When the point defect Ni(Si) in Si (charge -2, spin 1, about C3v symmetry, nucleus: Si with 1 Ni at 2.26 Å and 3 Si at 2.33 to 2.34 Å, 2.26 Å from the atom with the most spin) is calculated with r²SCAN on HSE06 geometries, the Voronoi spin population of the atom is 0.017 electrons. We ran PBEsol on HSE06 geometries on C(i)–P(Si) in 4H-SiC (4H polytype, charge +1, spin 1, on the hexagonal site of Si, about Cs symmetry, nucleus: Si with 4 C at 1.82 to 1.90 Å, 2.56 Å from the atom with the most spin) and found that its Voronoi spin population of the atom is 0.042 electrons.